First-principles data

Formula  Symmetry  System  Theory  Remark  Result
monoclinic Mo3S2SeTe3  Cm, monoclinic  In_Mo (next to 1 S, 2 Se and 3 Te), 1 out of 15  r2SCAN+rVV10  -  total spin magnetic moment of the cell 3 μ_B; largest on-site spin moment 0.397 μ_B
trigonal ScInAl2N4  P3m1, trigonal  neutral v_N (next to 3 Al and 1 In), simulation box of 32 atoms  DFT (LDA)  doubtful  total spin magnetic moment of the cell 0.195 μ_B; largest on-site spin moment 0.029 μ_B
In3Al3P2As4  P3m1  Si substituting for P (next to 4 Al), 1 in 6  hybrid DFT (HSE06)  doubtful  total spin magnetic moment of the cell 0.000 μ_B; largest on-site spin moment 0.061 μ_B
CaTiGe2O7  C2  F substituting for O (site 2 of 4), 1 in 21  DFT-PBEsol  -  total spin magnetic moment of the cell 1 μ_B; largest on-site spin moment 0.353 μ_B
ZrSSe  Pm  Ta substituting for Zr (next to 4 S and 2 Se), 1 in 8  BEEF-vdW  doubtful: the moment doesn't fit the electron count, so bands are partly filled on this k-mesh  total spin magnetic moment of the cell 0.777 μ_B; largest on-site spin moment 0.294 μ_B
orthorhombic CsCuS  Cmcm, orthorhombic  neutral S_Cu, simulation box of 36 atoms  DFT (r2SCAN)  doubtful  total spin magnetic moment of the cell 0.290 μ_B; largest on-site spin moment 0.026 μ_B
InAl2NP2  I-4m2  neutral N vacancy, 30-atom cell  DFT (LDA)  doubtful  total spin magnetic moment of the cell 0.000 μ_B; largest on-site spin moment 0.000 μ_B
monoclinic GaAl5N5P  Cm, monoclinic  neutral v_N (site 5 of 5), simulation box of 36 atoms  SOGGA  -  total spin magnetic moment of the cell 1 μ_B; largest on-site spin moment 0.084 μ_B
trigonal Sr2TeI2  P-3m1, trigonal  Sb_Te, 1 out of 7  rVV10  -  total spin magnetic moment of the cell 1 μ_B; largest on-site spin moment 0.467 μ_B
orthorhombic Bi3TaO7  C2221, orthorhombic  neutral v_Ta, simulation box of 44 atoms  DFT (r2SCAN)  -  total spin magnetic moment of the cell 1 μ_B; largest on-site spin moment 0.152 μ_B
monoclinic Mg2Cd3S3Se2  Cm, monoclinic  P_S (next to 1 Cd and 3 Mg), 1 out of 9  DFT-PBEsol  doubtful: the moment doesn't fit the electron count, so bands are partly filled on this k-mesh  total spin magnetic moment of the cell 0.693 μ_B; largest on-site spin moment 0.254 μ_B
cinnabar-type HgSe  P3221  Nb substituting for Hg, 1 in 12  DD-r2SCANH  doubtful: the moment doesn't fit the electron count, so bands are partly filled on this k-mesh  total spin magnetic moment of the cell 1.5 μ_B; largest on-site spin moment 1.022 μ_B
monoclinic CoC14N2H18O5  Pm, monoclinic  F_O (site 1 of 5), 1 out of 5  r2SCAN+rVV10  -  total spin magnetic moment of the cell 2 μ_B; largest on-site spin moment 2.411 μ_B
triclinic H2InAsO5  P-1, triclinic  Sn_As, 1 out of 4  DFT-PBEsol  -  total spin magnetic moment of the cell 1 μ_B; largest on-site spin moment 0.531 μ_B
rhombohedral Te4O9  R-3, rhombohedral  Ir_Te (6-fold site), 1 out of 16  DFT (r2SCAN)  -  total spin magnetic moment of the cell 3 μ_B; largest on-site spin moment 1.214 μ_B
orthorhombic SrV3O7  Pmmn, orthorhombic  In_V (10-fold site), 1 out of 12  DD-r2SCANH  -  total spin magnetic moment of the cell 10 μ_B; largest on-site spin moment 1.053 μ_B
cubic AgTlGeF6  F-43m, cubic  germanium-site vanadium, 1 out of 4  DFT (LDA)  -  total spin magnetic moment of the cell 0.998 μ_B; largest on-site spin moment 0.930 μ_B
rhombohedral Ag2Cr3TaS8  R-3m, rhombohedral  neutral Ag_S (next to 1 Ag, 2 Cr and 1 Ta), simulation box of 28 atoms  hybrid DFT (HSE06)  -  total spin magnetic moment of the cell 17 μ_B; largest on-site spin moment 2.965 μ_B
monoclinic InMoO4F  C2/m, monoclinic  Ta_Mo, 1 out of 4  DFT-PBEsol  -  total spin magnetic moment of the cell 1 μ_B; largest on-site spin moment 0.221 μ_B
tetragonal Li2VF6  P42/mnm, tetragonal  neutral Va_Li, simulation box of 36 atoms  r2SCAN+rVV10  -  total spin magnetic moment of the cell 3 μ_B; largest on-site spin moment 0.833 μ_B
rhombohedral InGaZnO4  R3m, rhombohedral  W_Ga, 1 out of 4  PBEsol+SOC  doubtful: the moment doesn't fit the electron count, so bands are partly filled on this k-mesh  total spin magnetic moment of the cell 1.756 μ_B; largest on-site spin moment 1.273 μ_B; maximum magnitude of the site-projected orbital moment 0.046 μ_B
GaS  R-3m  Ti substituting for Ga, 7.14% Ti  HLE17  -  total spin magnetic moment of the cell 1 μ_B; largest on-site spin moment 1.040 μ_B
zinc-blende GaN  -  Au_Ga, 1 out of 16  BEEF-vdW  -  total spin magnetic moment of the cell 1.999 μ_B; largest on-site spin moment 0.479 μ_B
monoclinic Rb3KAu2Sb2  Pm, monoclinic  neutral v_Rb (site 3 of 3), simulation box of 32 atoms  DFT (r2SCAN)  -  total spin magnetic moment of the cell 1 μ_B; largest on-site spin moment 0.072 μ_B